Simulation summary

| formula | space group | experiment | functional | result |
|---|---|---|---|---|
| Fr2HgF5 | P4/mmm, No. 123 | - | DFT (r2SCAN) | magnetic moment per atom 0.00 μB/atom |
| PbInSeI | R3m, No. 160 | - | r2SCAN shifted to the HSE06 gap+SOC | refractive index perpendicular to the c axis at 589 nm 3.82; refractive index n_c at 589 nm 4.08 |
| C7H16N2O4 | P21, No. 4 | - | r2SCAN+rVV10 | electron m* (∥ b) 2.6 m_e; electron effective mass at 4° from the normal to the bc plane 8.0 m_e; electron effective mass in a direction tilted 4 degrees from the c axis 20 m_e |
| V2WIr3 | P4/mmm, No. 123 | - | DFT (r2SCAN) | reflectivity at 450 nm 62 %; reflectivity at 550 nm 60 %; reflectivity at 633 nm 55 %; reflectivity at 650 nm 55 % |
| Sc2O3 | R-3c, No. 167 | Sc2O3 (Ia-3): refractive index = 1.994 (at 589 nm); Sc2O3 (cubic, Ia-3): refractive index = 1.9943 (at 589 nm) | r2SCAN shifted to the HSE06 gap | refractive index perpendicular to the c axis at 589 nm 2.05; refractive index n_c at 589 nm 1.98 |
| La2MgZn | P4/mmm | - | DFT (r2SCAN) | heat of formation -0.19 eV atom⁻¹ |
| double half-Heusler Ti2FeNiSb2 | I-42d | - | DFT (r2SCAN) | bulk modulus divided by modulus of rigidity 1.85; longitudinal speed of sound 5.87 km/s; v_t 3.29 km/s; mean sound velocity v_m 3.66 km/s; Debye temperature T_D 424 K; minimum phonon thermal conductivity 1.0 W/(m·K) |
| Zn3Ta2O8 | C2/c | - | DFT (r2SCAN) | Zn 3d electron count per atom (filled states) 9.9; normalized first moment of the occupied Zn 3d projected density of states about the VBM -4.08 eV; Ta 5d electron count per atom (filled states) 2.3; normalized first moment of the occupied Ta 5d projected density of states about the VBM -3.59 eV; O 2p electron count per atom (filled states) 5.1; normalized first moment of the occupied O 2p projected density of states about the VBM -2.40 eV |